Calculated properties

Compound	Symmetry	Case	Method	Remark	Result
melt-quenched amorphous InGaZnO₄ (quench rate 270 K/ps)	-	H atom (neighbours Zn at 1.74 Å (which has 4 O), In at 1.98 Å (5 O), Zn at 2.10 Å (4 O); nearest O at 2.43 and 2.51 Å) at interstitial H (charge -1; as H on metal; nearest metals Zn at 1.7 Å, In at 2.0 Å, Zn at 2.1 Å, Ga at 2.7 Å and Ga at 3.4 Å)	LAK on r2SCAN geometries	such values missed their lab check, which had only other elements; a learned potential made the glass; usually not the lowest form at this charge; the sign means little, as η is near 1	²H quadrupole coupling constant C_Q -0.035 MHz; EFG asymmetry parameter η 0.95
a shorted capacitor of polar (Pca21) HfO2 (001) between C-ended TaC(111) electrodes	-	8 cation planes thick, rock-salt TaC strained to fit the film, single domain, polarization counted from cubic fluorite, at the interface that the polarization points away from	r2SCAN+rVV10	not checked against measurements; an electrode reconstructed; an interface reacted	film–electrode spacing, measured from the outermost cations to the first electrode plane 1.92 Å; electrode rumpling (first atomic layer) 0.59 Å; net Bader charge on the half of the electrode adjacent to the interface 2.40 e/nm²; mean QTAIM charge of the outermost O atoms in the film -1.26 e; maximum protrusion of film oxygen beyond the film's outermost cations 2.23 Å
otherwise H-covered Si(001)-2×1	-	reaction GeCl2(g) → GeCl2* (addition to dangling bonds; the Ge atom bridges the two sites) at the two atoms of one dimer (bare Si and bare Si), 2.36 nm² cell	transition-state theory on r2SCAN+rVV10	this method missed its lab check on barriers; a barrierless path may exist; a lower path may exist	log10 of the surface reaction rate constant in s⁻¹, starting from the adsorbed state, at 400 °C 3.1; log10 of the surface reaction rate constant in s⁻¹, starting from the adsorbed state, at 600 °C 5.3; log10 of the surface reaction rate constant in s⁻¹, starting from the adsorbed state, at 800 °C 6.7; log10 of the surface reaction rate constant in s⁻¹, starting from the adsorbed state, at 1000 °C 7.6
monoclinic hafnium oxide	-	substitutional Mo impurity at the Hf site, [defect] = 1×10²⁰ cm⁻³, q = +2, ignoring scattering from mobile carriers	HSE06 (partly with r2SCAN force constants) + T-matrix and Boltzmann transport	the same calculation in r2SCAN missed its lab check on dopants that give free carriers; the defect's scattering is probably a little low; the host's anharmonic force constants fit less well than usual	average defect scattering rate of 1.5 THz phonons from the force-constant difference alone 1.7 ns⁻¹; average defect scattering rate of 2 THz phonons from the force-constant difference alone 7.4 ns⁻¹; average defect scattering rate of 3 THz phonons from the force-constant difference alone 44 ns⁻¹; average defect scattering rate of 4 THz phonons from the force-constant difference alone 51 ns⁻¹; average defect scattering rate of 6 THz phonons from the force-constant difference alone 71 ns⁻¹; average defect scattering rate of 8 THz phonons from the force-constant difference alone 90 ns⁻¹
B2 NiAl	Pm-3m	(001) top surface, current along [100], single crystal with fully diffuse surfaces	r2SCAN + a Boltzmann size-effect model	not checked against measurements; its bulk resistivity comes from a calculation that missed its lab check	square-wire resistivity at 295 K and 5 nm linewidth 20.1 micro-ohm cm; square-wire resistivity at 295 K and 10 nm linewidth 13.6 micro-ohm cm; square-wire resistivity at 295 K and 20 nm linewidth 9.79 micro-ohm cm
the gas-phase reaction Zn(acac)2(NMe3) → Zn(acac)2 + NMe3	-	acac: acetylacetonato	ωB97M(2)//PBE0-D3(BJ)	not checked against measurements	reaction enthalpy for bond cleavage at 298 K 53.3 kJ/mol
tetragonal (P42/nmc) HfO2 with Y on 6.25% of the cation sites and compensating vacancies on 1.56% of the O sites, with the dopants filling adjacent cation planes in turn, normal to the polar phase's c axis	-	stress-free, Hf30Y2O63 cell	r²SCAN	not checked against measurements; the tetragonal cell is distorted, and is tetragonal only on average	shortest edge length of the pseudo-cubic unit cell 5.082 Å; middle pseudocubic lattice parameter 5.098 Å; long-axis lattice parameter of the pseudocubic cell 5.181 Å
amorphous indium gallium zinc oxide with an atomic ratio of In:Ga:Zn = 5:1:6	-	Zn atom (bonded to 3 O; to 4 O without the defect; 3.39 Å from the defect) at an O vacancy holding one H (charge -1; as H on metal; the missing O was bonded to 1 In, 1 Ga and 2 Zn; nearest metals Zn at 1.9 Å, Ga at 1.9 Å, In at 2.2 Å, Zn at 2.3 Å and Zn at 3.4 Å)	r²SCAN	not checked against measurements; a learned potential made the glass; it may ionize in a larger cell; metals trap two of the electrons, and in HSE06 such forms are almost never as stable as charge +1; without the cell's charged background, about 0.2 eV higher per unit of positive charge; with the core hole its sign may differ	initial-state contribution to the Zn 1s binding energy shift from the average over Zn atoms in the defect-free film 0.21 eV; initial-state Zn 1s core-level binding energy shift relative to the same atom in the defect-free structure 0.22 eV
gallium zinc oxide (amorphous, 5 Ga per 1 Zn)	-	O vacancy holding two H (charge +1; as H2; the missing O was bonded to 3 Ga; nearest metals Ga at 1.7 Å, Ga at 2.6 Å, Ga at 2.8 Å, Ga at 2.9 Å and Ga at 3.4 Å)	r²SCAN	not checked against measurements; a learned potential made the glass; this form is never the stable one in HSE06	RMS field spread σ_B of the whole In, Ga and H EPR hyperfine pattern about its center of gravity 161.5 mT; rms EPR linewidth ΔB_rms (whole pattern, In, Ga and H hyperfine structure, top-contributing nucleus left out) 4.7 mT; fractional spin participation ratio in a supercell of approximately 170 atoms 0.018
gas-phase electron-impact dissociative ionization TeF₂ + e⁻ → F⁺ + TeF + 2e⁻	-	-	r2SCAN-D4//ωB97X-D3(BJ)	not checked against measurements	0 K thermochemical threshold energy 21.18 eV
the reaction NH2* → NH* + H* on Ir(211) precovered with 9.1 NH per nm²	-	1.09 nm² cell	harmonic transition-state theory on RPBE//rev-vdW-DF2	the layer rearranges into a higher form than its reference, and a lower one may exist	base-10 logarithm of the forward reaction rate constant in s⁻¹ at 200 °C 1.2; base-10 logarithm of the forward reaction rate constant in s⁻¹ at 300 °C 3.2; base-10 logarithm of the forward reaction rate constant in s⁻¹ at 400 °C 4.7; log10(k_rev/s⁻¹) at 300 °C, per site at unit coverages 7.9
SiHCl(a) → SiCl(a) + H(a) on the Si-terminated (111) face of CoSi₂	-	-	rev-vdW-DF2	-	d(Si–H) at the transition state for the bond being cleaved 1.97 Å; transition-state imaginary-mode wavenumber with immobile slab atoms, sign dropped 952 cm-1; net Bader charge of the adsorbate at the transition state -0.25 e; ZPE(TS) − ZPE(reactant state) -0.10 eV
the reaction WOCl4(g) + 4 SiH3CH3(g) → WSi2(s) + 2 SiCl2(g) + CO(g) + 15/2 H2(g) + 3 CH3(g)	-	-	RPBE//rev-vdW-DF2	this method missed its lab check, putting depositions too far uphill	electronic contribution to the reaction energy 8.67 eV; free energy change of the reaction at 200 °C, 1 bar of each gas 2.59 eV; free energy change of the reaction at 300 °C, 1 bar of each gas 1.52 eV; free energy change of the reaction at 400 °C, 1 bar of each gas 0.44 eV
the gas-phase reaction HfCpCl3 + cyclo[CH2SiH2CH2SiH2] → Hf(CH2SiH2CH2SiH2(cyclo[CHCHCHCHCH]))Cl3	-	second reactant: a molecular model of a carbosilane ring of two Si; surface modeled: a low-k organosilicate	ωB97X-D3(BJ)	the new group bends back onto the metal, which a surface may not allow	molar reaction entropy Δ_rS at T = 298 K and p = 1 bar -173.5 J/(mol K); change in zero-point energy on reaction 2.3 kJ/mol
the aqueous cleavage of the Si-C bond of Si(OH)2F-CH3 (a cluster model of a low-k organosilicate) by HF2⁻	-	3 further explicit waters, etchant at 1 mol/L, direct path with no adduct	PBE0-D3(BJ)/SMD//B3LYP-D4	this method missed its lab check	effective activation Gibbs energy at 25 °C (maximum rise above the lowest preceding minimum, reactants included) 146.2 kJ/mol; log10(k_Eyring/s⁻¹) per bond at 25 °C with 1 mol/L etchant -12.8
Cl_i in a-In-Zn-O (In:Zn = 1:2)	-	at a site where it rests at charge -1 as a chloride ion, with Cl bonded to Zn at 2.26 Å, Zn at 2.63 Å, Zn at 2.83 Å, In at 2.87 Å, Fermi level at the conduction band minimum, against ½Cl2	DD-PBE0	a learned potential made the glass; not checked against measurements; one site in one model	energy required to form the defect in charge state -1 -0.71 eV